r2SCAN+rVV10 run on Mo/o-HfO₂/Mo stack in short circuit ((001)-oriented Pca2_1 film, (110)-oriented metal), 8 cation planes thick, bcc Mo strained to fit the film, abrupt single-domain model, polarization counted from cubic fluorite, with 1/2 O removed for each outermost cation at its top interface, polarized toward the top interface (remark: not checked against measurements) finished: Δ(E_CBM − E_F) at the top interface relative to the stoichiometric termination = -1.39 eV